Simulation summary

[PBEsol] ilmenite NaBiO3 (R-3) (remark: doubtful): hole mass (harmonic mean over directions) = 4.437 m_e
[GLLB-SC] ordered Ge₁.₅Si₁.₅N₄ (Pm, No. 6): hole mass (harmonic mean over directions) = 1.466 m_e
[PBEsol] SrLaInO₄ (I4mm, No. 107): hole mass (harmonic mean over directions) = 0.744 m_e
[PBEsol] MgZn2O3 (P3m1), +1.5% biaxial strain in the (10-10) plane, other dimensions held: hole mass (harmonic mean over directions) = 0.704 m_e, energy relative to the unstrained cell = 4.473 meV/atom, mean in-plane stress, positive in tension = 4.221 GPa
[rev-vdW-DF2] ordered W₀.₇₅Mo₀.₂₅Te₂ (Pmm2, No. 25) (remark: doubtful): hole mass (harmonic mean over directions) = 0.542 m_e
[LDA] Ta3VO10 (Pm): hole mass (harmonic mean over directions) = 2.340 m_e
[PBEsol] Ga₆AlAs₆Sb (Cm, No. 8) (remark: doubtful: the gap is so narrow that the bands may be inverted): hole mass (harmonic mean over directions) = 0.064 m_e
[r²SCAN] ordered MgSe₀.₄Te₀.₆ (C2/m, No. 12) (remark: doubtful): hole mass (harmonic mean over directions) = 0.384 m_e
[r²SCAN] ordered Hf₀.₂₅Ti₀.₇₅O₂ (Immm, No. 71), +0.75% uniaxial deformation along [010]: hole mass (harmonic mean over directions) = 2.761 m_e
[PBEsol] SnSi₅C₆ (P3m1, No. 156), under 6 GPa: hole mass (harmonic mean over directions) = 0.616 m_e
[PBEsol] SnPbZrHfO6 (Imm2): hole mass (harmonic mean over directions) = 0.594 m_e
[rSCAN] ScSi2TaO8 (I-4m2), +1.5% biaxial strain in the (110) plane, other dimensions held: hole mass (harmonic mean over directions) = 2.548 m_e
[PBE] TlGaSeTe (Fmmm, No. 69) (remark: doubtful: the gap is so narrow that the bands may be inverted): hole mass (harmonic mean over directions) = 0.370 m_e
[PBE+D3(BJ)] ordered InSe₀.₅S₀.₅ (R3m, No. 160): hole mass (harmonic mean over directions) = 0.170 m_e, shear modulus (Hill average) = 15.58 GPa, Young's modulus (Hill average) = 39.57 GPa, elastic constant C11 = 69.17 GPa, elastic constant C12 = 22.58 GPa
[r²SCAN] In₂ScLaO₆ (P6̄m2, No. 187): hole mass (harmonic mean over directions) = 0.884 m_e, shear modulus (Hill average) = 21.25 GPa, Young's modulus (Hill average) = 60.58 GPa, elastic constant C11 = 190.8 GPa, elastic constant C12 = 179.2 GPa
[PBE+D3] 15R-silicon carbide: hole mass (harmonic mean over directions) = 0.618 m_e; vs observed: SiC (α, hexagonal, P63mc): hole mass = 1 m_e